{"formula": "wurtzite gallium nitride", "case": "Fe–Li defect pair (Fe_Ga–Li_Ga), charge +1, spin 3, about Cs symmetry, nucleus: Ga with 4 N at 1.93 to 1.95 Å, 5.57 Å from the atom with the most spin, mean of 2 alike", "xc": "PBEsol on HSE06 geometries", "remark": "may be spin-contaminated; not a gapped ground state in this method", "e²qQ/h for ⁶⁹Ga [MHz]": 9.34, "N↑ − N↓ in the atom's Voronoi cell [electrons]": -0.002}
{"formula": "β-gallium(III) oxide", "case": "Be–In defect pair (Be_Ga–In_Ga), charge +1, spin 1, on the Ga site with 4 O at a mean 1.84 Å and the Ga site with 6 O at a mean 2.00 Å, about C1 symmetry, nucleus: Ga with 4 O at 1.82 to 1.93 Å, 3.2 Å from the atom with the most spin", "xc": "PBEsol on HSE06 geometries", "remark": "the sign means little, as η is near 1", "e²qQ/h for ⁶⁹Ga [MHz]": 25.0}